DFT results

Ga2AlSb3 (Imm2) (+3% uniaxial strain along [100]) was studied in MACE-MPA-0 (machine-learned potential) (remark: without LO-TO splitting), where its maximum zone-center phonon frequency (no LO-TO splitting) equals 278 cm⁻¹. Within PET-OMat-S (machine-learned potential), MnFe3Pt2Co2 (Pmmm) (remark: without LO-TO splitting) is found to have a maximum zone-center phonon frequency (no LO-TO splitting) of 252 cm⁻¹. A sheet of MoTe4Br (-1% uniaxial strain in its plane, at right angles to a shortest lattice vector) was studied in SevenNet-0 (machine-learned potential) (remark: without LO-TO splitting), where its maximum zone-center phonon frequency (no LO-TO splitting) equals 205 cm⁻¹. Within PBEsol, ReNi4 (I4/m) (remark: without LO-TO splitting) is found to have a maximum zone-center phonon frequency (no LO-TO splitting) of 285 cm⁻¹. Within GFN1-xTB (tight binding), Al6P2As3Sb (Cm) (remark: without LO-TO splitting) is found to have a maximum zone-center phonon frequency (no LO-TO splitting) of 405 cm⁻¹. Within PET-OMAD-S (machine-learned potential), rock-salt ZrN (Fm-3m) (+3% biaxial strain in the (001) plane, other dimensions held) (remark: without LO-TO splitting) is found to have a maximum zone-center phonon frequency (no LO-TO splitting) of 490 cm⁻¹. Within PET-OMAD-S (machine-learned potential), rock-salt lanthanum antimonide (remark: without LO-TO splitting) is found to have a maximum zone-center phonon frequency (no LO-TO splitting) of 108 cm⁻¹. Ti5RuAlC3 (R3m) was studied in MACE-MPA-0 (machine-learned potential) (remark: without LO-TO splitting), where its maximum zone-center phonon frequency (no LO-TO splitting) equals 659 cm⁻¹.